Q: What does optB88-vdW//rev-vdW-DF2 give for the reaction CNC(CH3)NC* → CNC(CH2)NC* + H* on Co(0001) (remark: the same calculation in rev-vdW-DF2 missed its lab check)?
A: The Ea from the adsorbed reactant is 1.55 eV.